low-cristobalite SiO2(101) (single-silanol coverage: 4.9 nm⁻²), band of the scissor of OH2 bonded to Y (one mode per cell) at the reacting site before the step Y-O-H* + HfCl4 → Y-O-HfCl3* + HCl (earlier: YCp3 binds at O-H and loses Cp as CpH, then H2O replaces the grafted group's Cp with OH, releasing CpH (twice)), 1.6 nm² cell
functional: r²SCAN+rVV10
remark: not checked against measurements; one OH had gained or lost an atom beforehand, which the equation doesn't show; noisy force constants
per-cell infrared absorption intensity for light polarized normal to the surface: 23 km/mol